HSE03 run on PtSSe, ultrathin sheet finished: calculated smallest direct gap = 2.250 eV
MACE-MPA-0 (machine-learned potential) run on CsCl-type LiHg in Pm-3m (remark: without LO-TO splitting) finished: highest zone-center phonon frequency = 240 cm⁻¹
hybrid DFT (HSE06) run on PtZrTiS₆, ultrathin sheet, strained +3% along both in-plane axes finished: electron affinity = 5.11 eV
rev-vdW-DF2 run on ScNaH2F2 in R3m finished: density = 2.533 g/cm³, mean distance to the nearest neighbour = 2.105 Å, lattice constant a = 3.633 Å, lattice constant c = 18.58 Å, mean distance from the Na site to its 3 nearest neighbours = 2.357 Å
DFT (PBEsol) run on Mg₂SiGeO₆ in Cm, monoclinic, [010], [100] shear strain component = +3.38% finished: mean electron effective mass = 0.37 electron masses
DFT (PBEsol) run on Sr₂NCl in R3̄m, rhombohedral, biaxially strained by +1% in the (0001) plane finished: lowest optical phonon at the zone centre (negative if imaginary) = 106.7 cm⁻¹, mean electronic relative permittivity = 4.823, long-wavelength refractive index (mean over directions) = 2.196
DFT (PBEsol) run on Pb₃SnTi₂O₉ in Pm, monoclinic finished: density = 8.419 g/cm³, mean distance to the nearest neighbour = 2.029 Å, lattice constant a = 5.712 Å, lattice constant b = 3.957 Å, lattice constant c = 8.903 Å, β of the conventional cell = 106.1 °
DFT (PBE) run on Sr₂TiSnO₆ in P4/mmm, tetragonal finished: volume = 13.1 Å³ per atom